Computed values

r2SCAN meta-GGA gives rhombohedral CP$_3$Sc$_8$Se$_4$ [R$\bar{3}$m] a minimum Sc–C interatomic distance of 2.41 Å, a minimum Sc–P interatomic distance of 2.58 Å and a minimum Sc–Se interatomic distance of 2.74 Å.
HSE06 hybrid DFT gives RbK2PuI6 [R3] a calculated minimum vertical gap between the valence and conduction bands of 3.04 eV.
HSE06 hybrid DFT gives CuGa2Se3Cl [Cm] a calculated E$_{gap}$ of 1.76 eV.
r2SCAN meta-GGA predicts that orthorhombic calcium scandium hafnium nitride (CaScHf$_2$N$_4$) [Imma] has a volume of 12.2 Å3/atom.
r2SCAN+U gives rhombohedral silver nickel neptunium oxide (Ag$_2$NiNpO$_6$) [R$\bar{3}$] a calculated band gap in the semiconducting spin channel of 1.28 eV.
r2SCAN meta-GGA predicts that orthorhombic barium magnesium aluminum silicide (BaMgAl$_2$Si) [Imm2] has a minimum Al–Si interatomic distance of 2.56 Å, a minimum Mg–Si interatomic distance of 2.73 Å and a minimum Ba–Si interatomic distance of 3.49 Å.
r2SCAN meta-GGA predicts that tetragonal lanthanum iron aluminum arsenide (La$_6$Fe$_9$Al$_4$As) [I4/mcm] has a volume of 20.3 Å3/atom.
r2SCAN meta-GGA predicts that orthorhombic hafnium iron boride (HfFeB$_2$) [Pnma] has a ⟨q$_{Bader}$⟩(Hf) of 1.77 e, a ⟨q$_{Bader}$⟩(Fe) of -0.08 e and a ⟨q$_{Bader}$⟩(B) of -0.85 e.
r2SCAN+rVV10 gives C13H10BrNO [P21] a VB1–VB2 splitting of 0.00 eV.
r2SCAN meta-GGA gives tetragonal intermetallic Pd$_9$In$_2$Ga [P4/mmm] a volume of 15.6 Å3/atom.
r2SCAN meta-GGA gives ScTi2Pd8 [C2/m] an abs(C$_Q$) for Ti of 3.61 MHz and a highest nuclear quadrupole resonance frequency of titanium of 0.699 MHz.
r2SCAN+rVV10 predicts that La4ZrN4 [R-3m] has an E$_{form}$ of -1.48 eV atom⁻¹.
r2SCAN meta-GGA gives rhombohedral potassium barium beryllium fluoride (K$_2$BaBe$_2$F$_8$) [R$\bar{3}$m] a potassium electric field gradient (V$_{zz}$) of -0.38 ×10²¹ V/m², an EFG asymmetry parameter η at the K site of 0.00, an abs(C$_Q$) for K of 0.555 MHz, a highest nuclear quadrupole resonance frequency of potassium of 0.277 MHz, a barium electric field gradient (V$_{zz}$) of -17.0 ×10²¹ V/m² and an EFG asymmetry parameter η at the Ba site of 0.00.
r2SCAN+rVV10 predicts that rhombohedral sodium lithium holmium chloride (Na$_2$LiHoCl$_6$) [R3] (remark: 4f levels left out) has an E_above_hull of 12 meV per atom and a ρ of 3.01 g/cc.
r2SCAN meta-GGA gives tetragonal palladium silver antimonide (Pd$_4$Ag$_3$Sb) [I4/mmm] a minimum Pd–Ag interatomic distance of 2.76 Å and a minimum Pd–Sb interatomic distance of 2.76 Å.
r2SCAN meta-GGA gives monoclinic intermetallic La$_3$Pt$_4$Ga$_2$ [C2/m] a C$_{44}$ of 13.0 GPa, a C$_{55}$ of 28.9 GPa, a C$_{66}$ of 24.1 GPa, a C$_{15}$ of -6.8 GPa, a C$_{25}$ of -13.0 GPa and a C$_{35}$ of -1.7 GPa.